With DD-PBE0 on HSE06 geometries, we obtain for a vacancy on the phosphorus sublattice in InP (charge 0, spin 1/2, about D2d symmetry) (remark: this charge is never the stable one; a mean over unlike nuclei or directions) a total indium spin population of 0.58 electrons and a total phosphorus spin population of 0.42 electrons.